Compound; Space group; System; Functional; Remark; Result
Ir(111) with one fcc-bound O atom per four top-layer Ir atoms (2×2 periodicity); -; "C atom (in C2F3O2; bonded to 2 O and C) of reacted CF3COOH (split into C2F3O2 (on Ir) and H (on O)), surface coverage 0.98 nm⁻²"; r²SCAN ΔSCF on r²SCAN+rVV10 geometries; "not checked against measurements; other products may be lower"; "core-level C 1s binding-energy shift (relative to C bonded to 2 O and C in gaseous CF3COOH, after adding the adsorbate-free surface's work function) -3.29 eV; initial-state part of the C 1s shift (relative to C bonded to 2 O and C in gaseous CF3COOH, after adding the adsorbate-free surface's work function) 0.60 eV; final-state (screening) part of the C 1s shift (relative to C bonded to 2 O and C in gaseous CF3COOH, after adding the adsorbate-free surface's work function) -3.89 eV"
the reaction Mo((CH3)3CN)* + O* → Mo(CH3C(CH2)(CH3)N)* + OH* on Mo(321); -; -; harmonic transition-state theory on r²SCAN+rVV10//rev-vdW-DF2; the same calculation in rev-vdW-DF2 missed its lab check on barriers; "log10 of the forward rate constant in s⁻¹ (200 °C, per site at unit coverages) -4.6; log10 of the forward rate constant in s⁻¹ (300 °C, per site at unit coverages) -1.7; log10 of the forward rate constant in s⁻¹ (400 °C, per site at unit coverages) 0.4; log10 of the backward rate constant in s⁻¹ (300 °C, per site at unit coverages) 1.1"
monoclinic HfO2; P21/c; N on O's site, on the O site with 4 Hf neighbours at a mean 2.20 Å, net spin 1 μB at charge 0 and 0 μB at charge -1, in a metastable form at charge 0; HISS; "one charge is never the lowest (negative U); the host also self-traps holes; such values missed their lab check"; "vertical emission energy if radiative (hole capture at charge -1) 0.82 eV; vertical photoionization energy (hole release from charge 0) 3.52 eV"
corundum-type gallium(III) oxide; -; oxygen vacancies, electrically neutral; PBEsol (partly with r²SCAN force constants) + T-matrix; "not checked against measurements; the change in the bonds probably reaches beyond the atoms calculated; a lower structure may have been missed; this charge state may not be the stable one"; resonant phonon-scattering frequency 1.5 THz
acac overlayer on the (111) face of rhodium; -; 1.57 nm² cell, acac: acetylacetonate; rev-vdW-DF2; not checked against measurements; "mean formation energy per adsorbate (0.6 per nm², against CH4(g), H2O(g) and H2(g)) 4.07 eV; mean formation energy per adsorbate (1.3 per nm², against CH4(g), H2O(g) and H2(g)) 4.05 eV; mean formation energy per adsorbate (1.9 per nm², against CH4(g), H2O(g) and H2(g)) 4.09 eV; mean formation energy per adsorbate (2.5 per nm², against CH4(g), H2O(g) and H2(g)) 4.19 eV; mean formation energy per adsorbate (3.2 per nm², against CH4(g), H2O(g) and H2(g)) 4.45 eV; mean formation energy per adsorbate (4.5 per nm², against CH4(g), H2O(g) and H2(g)) 5.06 eV"
amorphous InGaZnO_x (In/Ga/Zn molar ratio 4/1/1); -; "O atom (bonded to 3 In and 1 Zn; 3.29 Å from the defect) at an O vacancy (charge +2; the missing O was bonded to 3 In and 1 Zn; nearest metals In at 2.4 Å, In at 2.6 Å, Zn at 2.6 Å, In at 2.7 Å and In at 3.3 Å)"; r2SCAN meta-GGA; "not checked against measurements; a learned potential made the glass; without the cell's charged background, about 0.2 eV higher per unit of positive charge; with the core hole its sign may differ"; "initial-state O 1s binding-energy shift (relative to its element's mean in the defect-free film) 0.34 eV; initial-state O 1s binding-energy shift (relative to the same atom without the defect) 0.16 eV"
zinc oxide; -; zinc-site vacancy, charge +1, spin 3/2, about C3v symmetry, nucleus: Zn with 4 O at 1.96 to 1.98 Å, 4.84 Å from the atom with the most spin, mean of 6 alike; r²SCAN on HSE06 geometries; -; net spin on the atom (in its Voronoi cell) 0.003 electrons
TaPd2; Immm; a is the shortest and c the longest lattice vector; RPBE + Boltzmann transport with electron-phonon scattering; the same calculation in r2SCAN missed its lab check; "phonon-limited resistivity at 295 K (along a) 13.9 μΩ cm; phonon-limited resistivity at 295 K (along b) 12.7 μΩ cm; phonon-limited resistivity at 295 K (along c) 30.9 μΩ cm; phonon-limited resistivity at 295 K (from the conductivity's mean over directions) 16.4 μΩ cm; electron mean free path at 295 K, as ρλ over the phonon-limited resistivity 6.09 nm"
the reaction CH3NC(CH3)NCH2* + O* → CH3NC(CH3)NCH* + OH* on Ru(10-15); -; -; r²SCAN+rVV10//rev-vdW-DF2; the same calculation in rev-vdW-DF2 missed its lab check; activation barrier from the separately adsorbed reactants 1.82 eV
C DB backed by three Si atoms near the interface of SiO2 with the polar faces of 4H-SiC, interface model 3; -; 0.8 Å into the 4H-SiC from interface 2, the C face, (000-1), of 4H-SiC against SiO2, total charge 0, reaction: C• + H2 → C-H + H; HISS + transition-state theory with a kT/h prefactor; "one path at one site in one model; the same calculation in HSE06 missed its lab check"; "log10 of the zero-point-corrected reverse rate per second (at 125 °C) 9.4; log10 of the zero-point-corrected reverse rate per second (at 400 °C) 11.1"
gas-phase reaction SiI2(CH3)2 → SiI(CH3)2 + I; -; -; rev-vdW-DF2//PBE0-D3(BJ); -; reaction enthalpy at 298 K 302.7 kJ/mol
tungsten substituting for hafnium near the interface of amorphous HfO2 on amorphous InGa3Zn2O8; -; site in the amorphous HfO2 film, 0.6 Å off interface 2, CN = 6 (O); HSE06 hybrid DFT; "one site in one model; this method missed its lab check"; "vertical level above valence band of amorphous InGa3Zn2O8 (charge +1 to +2) 1.69 eV; relaxation energy after the vertical transition (charge +1 to +2) 1.07 eV; mass-weighted displacement ΔQ between the charge states (+2/+1) 2.9 amu^½ Å"
aqueous Si-Si bond oxidation reaction Si(OH)3-SiH3 + HOCl (cluster model of silicon); -; etchant conc. 1 M, single-step oxidation, 3 added explicit H₂O; ωB97M-V/C-PCM//B3LYP-D4; "this method missed its lab check; the change with temperature is unreliable"; log10 of the Eyring rate per bond in s⁻¹ (80 °C, 1 mol/L of etchant) -0.4
pristine (100) surface of TiN; -; "reaction SiMe3(NMe2) → C5H14NSi* + H* (by C-H scission, with the H going to the surface's N; SiMe3(NMe2) = (dimethylamino)trimethylsilane), surface cell area 1.16 nm²"; optB88-vdW//r²SCAN+rVV10; r2SCAN+rVV10 missed its lab check on barriers; "activation barrier (from the adsorbed state) 1.18 eV; transition-state energy (relative to the separated reactants) 0.02 eV"
amorphous InGaZnO_x (In/Ga/Zn molar ratio 1/4/1); -; Ga atom (bonded to 5 O at 1.85 to 2.04 Å), non-defective cell, melt-quench realization 2; r²SCAN with semicore states; "such values missed their lab check; a learned potential made the glass"; quadrupole coupling C_Q of ⁷¹Ga -9.5 MHz
bare Cu(100) substrate; -; ordered monolayer of the phosphonic acid C18H39O3P (R-PO(OH)2 → RPO3* + H2, R = octadecyl), 4.51 molecules/nm², 2 per cell; r²SCAN+rVV10 on rev-vdW-DF2 geometries; "this kind of calculation missed its lab check; such changes were mostly too negative"; change in work function on coating 0.06 eV
Bi(SO4)(H2O)6⁺ (aq); -; "capped trigonal prismatic, singlet, ligand bound by 1 sulfuryl O; ligand, in any protonation state: sulfate"; B3LYP-D4/C-PCM with no outer waters; -; highest harmonic wavenumber 3823 cm-1
aqueous Hf(OH)3-OHf(OH)3 + HF2⁻ reaction (Hf–O cleavage, HfO2 cluster model); -; no further explicit waters, etchant at 1 mol/L, a path on which the metal first binds the new group; PBE0-D3(BJ)/SMD//B3LYP-D4; "this method missed its lab check; in ωB97M-V/SMD it lies below a neighboring minimum, so is no barrier from that side; includes the metal's uptake of water; the metal may hold too few waters; with so few waters the separated reactants lie too high, so the etchant seems too reactive; forms with a further bridge, which can be much lower, were left out"; Gibbs energy of the first transition state relative to the separated reactants (Hf-F forms and H transfer, 25 °C) 5.1 kJ/mol
carbon; Fd-3m; complex of a lattice vacancy and a lattice vacancy, charge 0, spin 1, about C2 symmetry, nucleus: C with 3 C at 1.49 to 1.51 Å, with the most spin, mean of 2 alike; r²SCAN on HSE06 geometries; "the ground state is unsure; may be spin-contaminated"; net spin on the atom (in its Voronoi cell) 0.581 electrons
amorphous InGaZnO_x (In/Ga/Zn molar ratio 1/3/2); -; In atom (bonded to 6 O at 2.04 to 2.27 Å), non-defective cell, melt-quench realization 5; LAK on r²SCAN geometries; "such values missed their lab check, which had only other elements; a learned potential made the glass"; quadrupole coupling C_Q of ¹¹⁵In -134 MHz
the reaction SiBr3I* → SiBr3* + I* on Si-terminated hexagonal MoSi2(10-11); -; -; r²SCAN+rVV10//rev-vdW-DF2; "not checked against measurements; the surface itself rearranges"; reaction energy (each species adsorbed separately) -1.38 eV
α-cristobalite SiO2(101) with single silanols (one OH per surface Si) at 4.9 per nm²; -; "reaction O-ZrCl3* + H2O + H2O → O-ZrCl2(OH)* + HCl + H2O (co-reactant's ligand exchange; following O-H* + ZrCl4 → O-ZrCl3* + HCl; the grafted Zr is bonded to one O and one OH of the surface), 1.63 nm² supercell"; r²SCAN+rVV10; -; "Bader charge of the reacting Zr atom at the transition state 2.58 e; Bader charge of the reacting Cl atom at the transition state -0.58 e"
Al in place of Hf paired with a vacancy of O at the head-to-tail 90° domain wall on (011) in polar orthorhombic (Pca21) HfO2; -; a twin that exchanges b and c, by the operation (a,c,b), charge +1, defect at (0, 0, 0) and (0.25, -0.25, -0.25) of the non-polar parent's cell, 3-fold O site, one defect per 74 Å² of wall, wall moving with oxygen staying in its cation tetrahedron; HSE06 on r²SCAN+rVV10 geometries; not checked against measurements; barrier for the same area of wall without the defect 0.060 eV
amorphous InGaZnO4 quenched at 3 K/ps; -; "O atom (neighbours Ga at 1.79 Å (which has 3 O), In at 2.11 Å (5 O), In at 2.29 Å (5 O); 2.33 Å from the defect) at an O vacancy holding one H (charge +1; as H on metal; the missing O was bonded to 2 In, 1 Ga and 1 Zn; nearest metals Ga at 1.6 Å, Zn at 2.0 Å, In at 2.2 Å, In at 2.6 Å and Zn at 3.3 Å)"; HSE06 on r²SCAN geometries; "such values missed their lab check; a learned potential made the glass; the sign means little, as η is near 1"; "quadrupole coupling C_Q of ¹⁷O -4.33 MHz; field-gradient asymmetry η 0.95"